Simulation summary

When an O atom (bonded to 1 Ga and 3 Zn; 2.50 Å from the defect) at interstitial H (charge +1; as a hydroxyl; nearest metals Ga at 2.5 Å, Ga at 2.6 Å, Ga at 2.7 Å, In at 2.8 Å and Zn at 2.8 Å) in melt-quenched amorphous InGaZnO4 (quench rate 270 K/ps) is calculated with DFT (r2SCAN) (remark: not checked against measurements; a learned potential made the glass; without the cell's charged background, about 0.2 eV higher per unit of positive charge; with the core hole its sign may differ), the initial-state O 1s binding energy relative to the average for oxygen in the defect-free film is -0.71 eV and the O 1s binding energy shift in the initial-state approximation, relative to the same atom without the defect is 0.03 eV.